DFT results

Within DFT (r2SCAN), PbAc3Ga5O14 [P321] (at a temperature of 300 K) is found to have a κL along a of 1.1 W m-1 K-1, a b-direction phonon thermal conductivity kph of 1.1 W m-1 K-1 and a c-axis lattice thermal conductivity of 1.7 W m-1 K-1.

Rb2SiAs2 [Ibam] (at 600 K) was studied in r²SCAN+rVV10, where its κL along a equals 0.51 W m-1 K-1, its b-direction phonon thermal conductivity kph equals 0.44 W m-1 K-1 and its c-axis lattice thermal conductivity equals 1.3 W m-1 K-1.

Within r²SCAN+U, groutite (manganese oxyhydroxide) (at a temperature of 300 K) is found to have a κL along a of 7.8 W m-1 K-1, a b-direction phonon thermal conductivity kph of 49 W m-1 K-1 and a c-axis lattice thermal conductivity of 12 W m-1 K-1.

Within r²SCAN+U, Ba3Fe2PtO9 [P6_3mc] (at a temperature of 600 K) is found to have a κL along a of 1.4 W m-1 K-1, a b-direction phonon thermal conductivity kph of 1.4 W m-1 K-1 and a c-axis lattice thermal conductivity of 1.4 W m-1 K-1.

Ga4As3P [P-43m] (at 300 K) was studied in DFT (r2SCAN), where its lattice thermal conductivity equals 38 W m-1 K-1, its kL (no isotope scattering) equals 39 W m-1 K-1, its lattice thermal conductivity including grain-boundary scattering (100 nm grains) equals 13 W m-1 K-1, its lattice contribution to the thermal diffusivity equals 22 mm²/s, its isochoric volumetric heat capacity equals 1.72 MJ/(m³ K) and its heat-capacity-weighted anharmonic phonon linewidth as a percentage of frequency equals 0.57.

Within DFT (r2SCAN), SrPtSbO6 [P312] (at a temperature of 600 K) (remark: metallic, and in good metals electrons carry most of the heat; the lattice part leaves out scattering by electrons, so may be too high) is found to have a κL along a of 3.3 W m-1 K-1, a b-direction phonon thermal conductivity kph of 3.3 W m-1 K-1 and a c-axis lattice thermal conductivity of 1.6 W m-1 K-1.

Ba2CaGa2P4 [C2/m] (at a temperature of 300 K) was studied in r²SCAN+rVV10, where its lattice thermal conductivity equals 3.0 W m-1 K-1, its kL (no isotope scattering) equals 3.0 W m-1 K-1, its lattice thermal conductivity including grain-boundary scattering (100 nm grains) equals 2.1 W m-1 K-1, its lattice contribution to the thermal diffusivity equals 1.9 mm²/s, its isochoric volumetric heat capacity equals 1.56 MJ/(m³ K) and its heat-capacity-weighted anharmonic phonon linewidth as a percentage of frequency equals 1.7.

Within DFT (r2SCAN), YSi3N5 [P212121] (at 600 K) is found to have a κL along a of 3.0 W m-1 K-1, a b-direction phonon thermal conductivity kph of 2.9 W m-1 K-1 and a c-axis lattice thermal conductivity of 2.4 W m-1 K-1.

Ac2NI2Cl [Ibam] (at a temperature of 300 K) was studied in r²SCAN+rVV10, where its lattice thermal conductivity equals 1.5 W m-1 K-1, its kL (no isotope scattering) equals 1.6 W m-1 K-1, its lattice thermal conductivity including grain-boundary scattering (100 nm grains) equals 1.3 W m-1 K-1, its lattice contribution to the thermal diffusivity equals 1.2 mm²/s, its isochoric volumetric heat capacity equals 1.27 MJ/(m³ K) and its heat-capacity-weighted anharmonic phonon linewidth as a percentage of frequency equals 2.0.

Within DFT (r2SCAN), Cu2ZnO4 [I4_1/amd] (at a temperature of 600 K) is found to have a κL along a of 16 W m-1 K-1, a b-direction phonon thermal conductivity kph of 16 W m-1 K-1 and a c-axis lattice thermal conductivity of 3.2 W m-1 K-1.

Within DFT (r2SCAN), Sr2GeO4 (strontium orthogermanate) [Fddd] (at a temperature of 300 K) is found to have a lattice thermal conductivity of 5.1 W m-1 K-1, a kL (no isotope scattering) of 5.1 W m-1 K-1, a lattice thermal conductivity including grain-boundary scattering (100 nm grains) of 3.5 W m-1 K-1, a lattice contribution to the thermal diffusivity of 2.4 mm²/s, an isochoric volumetric heat capacity of 2.07 MJ/(m³ K) and a heat-capacity-weighted anharmonic phonon linewidth as a percentage of frequency of 2.9.

Within DFT (r2SCAN), Ho2O2S (holmium oxysulfide) [P-3m1] (at a temperature of 300 K) is found to have a lattice thermal conductivity of 16 W m-1 K-1, a kL (no isotope scattering) of 16 W m-1 K-1, a lattice thermal conductivity including grain-boundary scattering (100 nm grains) of 8.9 W m-1 K-1, a lattice contribution to the thermal diffusivity of 7.4 mm²/s, an isochoric volumetric heat capacity of 2.18 MJ/(m³ K) and a heat-capacity-weighted anharmonic phonon linewidth as a percentage of frequency of 1.1.